DFT results

| compound | space group | functional | shear modulus [GPa] | Young's modulus [GPa] | experiment |
|---|---|---|---|---|---|
| rhombohedral CaTiTa3V2Co2Ru4Sb7 | R3m | DFT-PBEsol | 58 | 151 | - |
| monoclinic Sc6C2O2N | C2/m | DFT-PBEsol | 117 | 280 | - |
| monoclinic Sm3VO7 | P21/c | DFT-r2SCAN | 54 | 142 | - |
| tetragonal Sm2LuSi6N11 | P4bm | DFT-r2SCAN | 102 | 250 | - |
| rhombohedral barium phosphate (Ba3(PO4)2) | R-3m | DFT-r2SCAN | 37 | 97 | - |
| cubic BaFeO3 | - | DFT-r2SCAN | 99 | 246 | - |
| monoclinic PtGeIr2S4 | Cc | DFT-r2SCAN | 82 | 210 | - |
| monoclinic CsNi2P2 | C2/m | DFT-r2SCAN | 27 | 70 | - |
| triclinic InO(NO3) | P-1 | r2SCAN+rVV10 | 18 | 46 | - |
| trigonal InAl2F9 | P321 | DFT-r2SCAN | 43 | 84 | - |
| tetragonal ScHfN2 | P4/nmm | DFT-r2SCAN | 185 | 444 | - |
| BaMgSc2Al2Si2O12 | C2 | DFT-r2SCAN | 37 | 98.7 | - |
| tetragonal Cu3O4 | P4/m | r2SCAN+U | 19 | 50 | - |
| orthorhombic V2Cr2C3 | Cmcm | DFT-r2SCAN | 145 | 364 | - |
| orthorhombic NaC4 | Immm | r2SCAN+rVV10 | 55 | 132 | - |
| orthorhombic LiCuSi | Pnma | DFT-r2SCAN | 37 | 94 | - |
| tetragonal Lu3Sb2Te3 | I4/mmm | r2SCAN+rVV10 | 34 | 86 | - |
| YCuAsO | P4/nmm | DFT-r2SCAN | 34 | 90 | - |
| trigonal TiTa10Nb3C7 | P3 | DFT-r2SCAN | 146 | 368 | - |
| orthorhombic MoTcB4 | Pmmn | DFT-r2SCAN | 254 | 597 | - |
| orthorhombic Zn10Ni3O16 | Pmn21 | r2SCAN+U | 63 | 168 | - |
| trigonal La2AgSn3 | P3m1 | DFT-r2SCAN | 24 | 63 | - |
| BeCl2 | P42/nmc | r2SCAN+rVV10 | 8 | 22 | - |
| hexagonal HfRuP | P-62m | DFT-PBEsol | 106 | 278 | - |
| rhombohedral Th2CN | R-3m | DFT-r2SCAN | 88 | 226 | - |
| c-boron phosphide | - | DFT-r2SCAN | 174 | 388 | shear modulus = 136 GPa, Young's modulus = 324 GPa |
| trigonal HfTa11C6 | P-3m1 | DFT-r2SCAN | 151 | 380 | - |
| rhombohedral GdMnNi3Cu | R3m | DFT-r2SCAN | 55 | 145 | - |
| monoclinic Ba2InTaS6 | P21/c | DFT-r2SCAN | 28 | 73 | - |
| orthorhombic ZnAl2GeN4 | Pmn21 | DFT-r2SCAN | 117 | 294 | - |
| monoclinic KGaTe2 | C2/c | r2SCAN+rVV10 | 5 | 14 | - |
| trigonal Li5Cu2Al2 | P-3m1 | DFT-r2SCAN | 28 | 69 | - |